With PBEsol, we obtain for MgMn in Pm-3m a magnetic moment per atom of 0.00 μ_B/atom.

Calculations on orthorhombic FeNi3B2 in Fmm2, No. 42 (uniaxial strain ∥ [010]: +1%) with LDA (remark: not the ground state) yield a density of states N(E) averaged over approximately EF ± 0.2 eV of 0.812 states/eV per atom, a spin polarisation of the electronic states near the Fermi level of -22.80 % and a largest atomic spin magnetic moment of 1.418 Bohr magnetons.

With optB88-vdW, we obtain for hexagonal BaPd5 in P6/mmm, No. 191 ([11-20], [1-100] shear strain component = +6.75%) a density of states N(E) averaged over approximately EF ± 0.2 eV of 0.858 states/eV per atom.

Calculations on SrMgTe4 in P21/c with PBE (remark: doubtful) yield a hole effective mass (harmonic mean over directions) of 0.764 m_e.